{"formula": "SrThN2", "sg": "R-3m", "xc": "DFT-r2SCAN", "ρ_calc [g/cm³]": 7.89, "signed distance to the hull of all other phases (positive above) [meV atom⁻¹]": -179, "cohesive energy Ec [eV/atom]": 5.86}